Simulation summary

At the r2SCAN level, an In atom (neighbours O at 2.11, 2.13, 2.20, 2.33 and 2.34 Å; H at 1.81 Å; nearest metal Ga at 2.97 Å; 1.81 Å from the defect) at an O vacancy holding two H (charge 0; as two H on metals; the missing O was bonded to 3 In and 1 Zn; nearest metals Zn at 2.1 Å, In at 2.2 Å, In at 2.3 Å, In at 2.5 Å and Zn at 3.1 Å) in a-InGaZnO (In:Ga:Zn = 4:2:3) (remark: not checked against measurements; a learned potential made the glass; with the core hole its sign may differ) shows an initial-state ΔBE(In 1s) vs. the In mean in the defect-free film of 0.07 eV and an In 1s binding energy shift in the initial-state approximation, relative to the same atom without the defect of 0.04 eV.